First-principles data

| compound | space group | system | functional | density of electronic states g(E) within roughly 0.2 eV on either side of the Fermi level [states/eV per atom] | strain energy [meV atom⁻¹] | uniaxial normal stress (compression negative) [GPa] |
|---|---|---|---|---|---|---|
| cobalt selenide CoSe | No. 194 | uniaxial strain ∥ [0001]: +1% | GGA-PBEsol | 0.932 | 0.765 | 1.824 |